AlSi₃₁ (I4̄3m), (110) slab | DFT-r2SCAN | surface energy σ 1.60 J m-2
ScAu₂In (Fm3̄m), (110) slab | DFT-PBEsol | surface energy σ 1.14 J m-2
ScIn₃ (I4/mmm), (101) slab | r2SCAN+rVV10 | surface energy σ 1.05 J m-2
diamond cubic Si (Fd-3m), (110) surface | DFT-r2SCAN | surface energy σ 1.73 J m-2 [observed: surface energy 1.81 J/m² (single crystal, (110) face, double cantilever beam)]
ZrIn3 (I4/mmm), (101) surface | r2SCAN+rVV10 | surface energy σ 1.30 J m-2
LiRhIn2 (Fm-3m), (111) surface | r2SCAN+rVV10 | surface energy σ 1.11 J m-2
Sr₂CuO₂I (R3̄m), (0001) slab | r2SCAN+rVV10 | surface energy σ 0.54 J m-2
HfCu₂Zn (Fm3̄m), (211) slab | r2SCAN+rVV10 | surface energy σ 2.21 J m-2
La₂AsSe (P4/mmm), (210) slab | r2SCAN+rVV10 | surface energy σ 1.02 J m-2
RuSi₃₁ (I4̄3m), (211) slab | DFT-r2SCAN (remark: may be polar) | surface energy σ 1.52 J m-2
Ba₂AuO₂Br (R3̄m), (101̄1) slab | r2SCAN+rVV10 | surface energy σ 0.64 J m-2
Zn₁₆SbS₁₅ (I4̄3m), (110) slab | DFT-r2SCAN | surface energy σ 0.46 J m-2
ScAu₂Al (Fm3̄m), (211) slab | DFT-r2SCAN | surface energy σ 1.22 J m-2
Ba2CuO2Cl (R-3m), (10-11) surface | r2SCAN+rVV10 | surface energy σ 0.70 J m-2
NbSi31 (I-43m), (110) surface | DFT-r2SCAN (remark: perhaps lowered by a distortion) | surface energy σ 1.42 J m-2
Ni (Fm3̄m), (331) slab | r2SCAN+rVV10 | surface energy σ 2.81 J m-2 [observed: Ni (Fm-3m): mean surface energy 2.28 J/m²]
CaIr2Si2 (I4/mmm), (001) surface, another cut | r2SCAN+rVV10 | surface energy σ 1.59 J m-2
LaRhGe2 (Cmcm), (110) surface | r2SCAN+rVV10 | surface energy σ 1.43 J m-2
Li₂RhIn (F4̄3m), (210) slab | r2SCAN+rVV10 | surface energy σ 1.32 J m-2
BaGaSiH (P3m1), (01-11) surface | r2SCAN+rVV10 (remark: may be polar) | surface energy σ 0.96 J m-2
ThCr2Si2-type SrCo₂Si₂ (I4/mmm), (105) slab, spin-unpolarized | r2SCAN+rVV10 | surface energy σ 1.64 J m-2